{"compound": "Sr2LuInTe4", "space_group": "P2/m", "method": "PBEsol", "V/N [Å3/atom]": 33.2}